Simulation summary

Calculations on LiC(101) on top of SnO2(100) with r2SCAN+rVV10 with HSE06 band edges yield a band offset VBM(LiC) − VBM(SnO2) of 0.536 eV and a band offset CBM(LiC) − CBM(SnO2) of 2.33 eV.
With r2SCAN+rVV10, we obtain for the interface between Cd(0001) and Mo2N(001) a separation work of 1.75 J m-2, a min(W_sep, 2γ_metal) of 0.919 J m-2, a θc of 0 degrees and an interfacial distance of 2.44 angstrom.